| formula | system | functional | shortest C-Co distance from the solute [Å] | shortest C-Si distance from the solute [Å] | Bader charge of the C solute [e] | Voronoi volume of the C solute [Å³] |
|---|---|---|---|---|---|---|
| C on a Si site at the Σ5 (310)[001] symmetric tilt grain boundary of CaF2-type CoSi2 | most stable site, one solute atom per 0.89 nm² | r²SCAN | 1.89 | 2.08 | -1.28 | 12.5 |